Within DD-r²SCANH, C₁₄H₄S₁₂ in P1̄ (-2% (001) biaxial strain) is found to have a calculated smallest direct gap of 2.643 eV. Within PET-MAD-S 1.6 (machine-learned potential), RuPd3Ge4 in Pm (+2% biaxial strain in the (001) plane) is found to have a volume of 16 Å³/atom.